Simulation summary

When Cd2Sc3InO8 (R-3m) is calculated with CAM-B3LYP (remark: doubtful: it includes the strain energy of another functional's geometry), the energy relative to the composition-weighted average of CdIn2O4 and CdSc2O4 in their Fd-3m forms is 14.59 meV per atom.

We ran CAM-B3LYP on CdScInO4 (Imma) (remark: doubtful: it includes the strain energy of another functional's geometry) and found that its energy relative to the composition-weighted average of CdIn2O4 and CdSc2O4 in their Fd-3m forms is 19.56 meV per atom.